Simulation summary

* hexagonal BaAu3Bi3 (P63/m, #176), (0001) facet, film thickness 7.2 Å: DFT-PBEsol specific surface energy 0.45 J m⁻²
* orthorhombic Ti2NbSi6 (C222, #21), (001) facet, film thickness 6.6 Å: rev-vdW-DF2 (remark: doubtful: it includes the strain energy of another functional's geometry) specific surface energy 2.24 J m⁻²
* trigonal Mg2Pd3Sb (P-3m1, #164), (10-10) facet, film thickness 7.8 Å: DFT-PBEsol specific surface energy 1.16 J m⁻²
* orthorhombic MgScGa (Pnma, #62), (001) facet, film thickness 8.3 Å: BEEF-vdW (remark: doubtful: it includes the strain energy of another functional's geometry) specific surface energy 1.25 J m⁻²
* rhombohedral HfTi6Sn4 (R-3m, #166), (10-11) facet, film thickness 14.3 Å: DFT-PBEsol specific surface energy 1.79 J m⁻²
* BaMoF6 (R-3), (11-20) surface, 15.9 Å film: DFT-PBEsol specific surface energy 0.30 J m⁻²
* tetragonal Hf3Ge2 (P4/mbm, #127), (101) facet, film thickness 8.1 Å: optB88-vdW (remark: doubtful: it includes the strain energy of another functional's geometry) specific surface energy 2.20 J m⁻²
* FrScSe2 (P63/mmc), (11-20) surface, 6.0 Å film: r2SCAN+D3(BJ)+SOC (remark: doubtful: it includes the strain energy of another functional's geometry) specific surface energy 0.56 J m⁻²
* cubic MgPtAgGa (F-43m, #216), (110) facet, film thickness 4.5 Å: DFT (r2SCAN) specific surface energy 0.88 J m⁻²
* orthorhombic Np (neptunium) (Pnma, #62), (001) facet, film thickness 8.3 Å: LDA+SOC specific surface energy 2.98 J m⁻²
* orthorhombic NbNi2 (Cmcm, #63), (100) facet, film thickness 7.8 Å: DFT (r2SCAN) (remark: doubtful: it includes the strain energy of another functional's geometry) specific surface energy 2.63 J m⁻²
* orthorhombic MoCoP (Pnma, #62), (100) facet, film thickness 11.5 Å: HISS (remark: doubtful: it includes the strain energy of another functional's geometry) specific surface energy 3.60 J m⁻²